First-principles data

According to HSE06 + SOC, ZrSe2S [P21/m] has an intrinsic electrical conductivity in the most conductive direction divided by the relaxation time at 600 K of 0.00030 ×10¹⁸ per Ω m s, an intrinsic electrical conductivity in the most conductive direction divided by the relaxation time at 900 K of 0.031 ×10¹⁸ per Ω m s, an undoped electrical conductivity normalised by relaxation time τ (second principal axis, 600 K) of 5.3e-05 ×10¹⁸ per Ω m s, an undoped electrical conductivity normalised by relaxation time τ (second principal axis, 900 K) of 0.0058 ×10¹⁸ per Ω m s, a relaxation-time-normalized conductivity at 600 K (undoped, third-highest principal value) of 9.5e-06 ×10¹⁸ per Ω m s and a relaxation-time-normalized conductivity at 900 K (undoped, third-highest principal value) of 0.00069 ×10¹⁸ per Ω m s.
According to r2SCAN + SOC, rock-salt tin telluride (remark: The undoped crystal's own electrons and holes change the coefficient by 10 μV/K or more up to 10¹⁸ per cm³ at 300 K, up to 10¹⁹ at 600 K and up to 10²⁰ at 900 K, and the second set's often at heavier doping and lower temperature too. Those values hang on the gap, and on giving electrons and holes the same relaxation time. r2SCAN usually makes a gap too narrow. HSE06 gives these bands a gap of 0.06 eV) has a σ/τ at zero doping and T = 300 K of 0.28 ×10¹⁸ per Ω m s, a σ/τ at zero doping and T = 600 K of 3.0 ×10¹⁸ per Ω m s and a σ/τ at zero doping and T = 900 K of 9.5 ×10¹⁸ per Ω m s.
According to r2SCAN + SOC, MgTiN2 [R-3m] (remark: The undoped crystal's own electrons and holes change the coefficient by 10 μV/K or more up to 10¹⁸ per cm³ at 600 K and up to 10¹⁹ at 900 K, and the second set's often at heavier doping and lower temperature too. Those values hang on the gap, and on giving electrons and holes the same relaxation time. r2SCAN usually makes a gap too narrow. HSE06 gives these bands a gap of 1.27 eV) has a σ/τ at zero doping and T = 300 K of 1.4e-05 ×10¹⁸ per Ω m s, a σ/τ at zero doping and T = 600 K of 0.020 ×10¹⁸ per Ω m s and a σ/τ at zero doping and T = 900 K of 0.29 ×10¹⁸ per Ω m s.
At the HSE06 level, ErHCl [R3̄m, No. 166] shows a conductivity-to-relaxation-time ratio (undoped, a direction, 300 K) of 71 ×10¹⁸ per Ω m s, a conductivity-to-relaxation-time ratio (undoped, a direction, 600 K) of 74 ×10¹⁸ per Ω m s, a conductivity-to-relaxation-time ratio (undoped, a direction, 900 K) of 77 ×10¹⁸ per Ω m s, an intrinsic c-axis conductivity normalised by the relaxation time τ at 300 K of 3.4 ×10¹⁸ per Ω m s, an intrinsic c-axis conductivity normalised by the relaxation time τ at 600 K of 2.6 ×10¹⁸ per Ω m s and an intrinsic c-axis conductivity normalised by the relaxation time τ at 900 K of 2.1 ×10¹⁸ per Ω m s.